Computed values

SrTiO3(110)/Si3Ge(112) [diamond structure (110)] junction | r2SCAN+rVV10 | work per unit area to separate the interface into two free surfaces 1.80 J m⁻² | d_min (film–substrate) 1.71 angstrom | dipole potential step across the interface -1.24 eV
Ta deposited on SiGe(100) | r2SCAN with HSE06 band edges | electron Schottky barrier 0.559 eV | hole Schottky barrier 0.475 eV
MgF2(100) with a Ba2ZrO4(001) overlayer, coincidence cell 2 | r2SCAN+rVV10 with HSE06 band edges | band offset VBM(Ba2ZrO4) − VBM(MgF2) 4.41 eV | band offset CBM(Ba2ZrO4) − CBM(MgF2) -0.615 eV
P63/mmc Er(0001) on C2/m Y2Si2O7(010) | r2SCAN+rVV10 (remark: this method failed a lab check: work of separation) | work per unit area to separate the interface into two free surfaces 1.80 J m⁻²